In<sub>3</sub>PTe<sub>3</sub> (Pmn2<sub>1</sub>), (110) slab; RPBE (remark: on (110), next to In and Te); barrier to splitting gaseous H2 in RPBE 0.791 eV; transition-state energy for splitting H2 in RPBE 0.79 eV; energy of H2's fragments side by side in RPBE 0.62 eV
Ba<sub>3</sub>O<sub>2</sub>Br (P-3m1); r²SCAN; bulk modulus 52 GPa
InGa2AlO6 (C2/c), interstitial Ag; r2SCAN, against HSE06's band edges; defect's deepest level, from the nearer band edge 0.75 eV
TlCu<sub>3</sub>Te<sub>3</sub> (R-3); r²SCAN; volume 26.5 Å³/atom
YCd<sub>3</sub> (Cmcm); r2SCAN+rVV10; shear modulus 26 GPa; Young's modulus 68 GPa
K4ZrO4 (P-1); r2SCAN+rVV10; volume 20.0 Å³/atom
marcasite-type ruthenium diarsenide (Pnnm); r²SCAN; magnetic moment 0.00 μB/atom
A15 Nb3Si (Pm-3n); LDA; magnetic moment 0.00 μB/atom
Ba2InO3F (P4/nmm); HSE06; volume 17.3 Å³/atom
YCu<sub>2</sub>P<sub>2</sub> (P-3m1), (10-11) slab; the study of adsorption in HSE06 (starting from r2SCAN's structures); adsorption energy of H by HSE06 -0.49 eV
Dion–Jacobson layered perovskite CsBa<sub>2</sub>Ta<sub>3</sub>O<sub>10</sub>; HSE06; calculated least direct gap 3.81 eV
Al5O6(BO3) (Cmc21); r²SCAN; shear modulus 84 GPa; Young's modulus 218 GPa [observed: shear modulus = 85 GPa (ceramic, 99% dense), Young's modulus = 214 GPa (ceramic, 99% dense)]